Calculated properties

Formula & Symmetry & Case & Functional & Remark & Result \\
\hline
AlB2-type VB$_2$ & P6/mmm & - & TPSS & - & density of states within about 0.2 eV of the Fermi energy 0.405 states/eV per atom; mean Fermi speed 4.968 10⁵ m/s \\
Hf$_2$Zr$_2$O & P-3m1 & - & HSE12s & doubtful: the cell is unstable against strain in DFT & modulus of rigidity (Hill average) 69.62 GPa; modulus of elasticity (Hill average) 177.9 GPa; C11 219.4 GPa; C12 95.58 GPa; C13 80.52 GPa; C33 248.9 GPa \\
GaB$_2$P$_2$Sb & P3m1 & under 10 GPa pressure & r2SCANh & - & calculated lowest direct band-gap energy E$_{dir}$ 1.352 eV \\
HfTi2WN4 & Pmm2 & - & DFT-r2SCAN & - & theoretical density 10.55 g cm⁻³; average nearest-neighbour interatomic distance 2.137 Å; cell parameter a 2.949 Å; lattice constant b 5.380 Å; unit-cell edge length c 5.102 Å; average nearest-neighbor distance at the 6-coordinate Ti site 2.170 Å \\
Sc$_3$HfZr$_2$Ru$_6$ & Immm & - & vdW-DF2 & - & formation enthalpy -0.76 eV/atom \\
Cs$_2$TlVSe$_4$ & I-42m & under 1 GPa pressure & DFT-r2SCAN & - & calculated VBM–CBM gap 1.76 eV \\
Ti$_2$PdSb$_3$ & P-4m2 & - & DFT-r2SCAN & - & average volume per atom 20.3 Å³ per atom \\
HfMo$_3$Ga$_2$C$_2$ & P3m1 & - & DFT-r2SCAN & - & average volume per atom 13.9 Å³ per atom \\
spinel ZnGa$_2$O$_4$ & Fd-3m & -1.5% [110] uniaxial strain & B1WC & - & calculated VBM–CBM gap 4.07 eV \\
NaAgAl2S4 & I-4 & - & DFT-HSE06 & - & minimum optical phonon frequency ω$_{min}$ at the Γ point (imaginary modes negative) 61.16 1/cm \\
Ti$_3$Zn$_2$Ga & P4/mmm & - & PET-OMat-S (machine-learned potential) & - & minimum optical phonon frequency ω$_{min}$ at the Γ point (imaginary modes negative) 101.9 1/cm \\
Rh$_2$Ni$_2$AsP & P4mm & - & DFT-PBEsol & without LO-TO splitting & maximum zone-center phonon frequency (no LO-TO splitting) 443 1/cm \\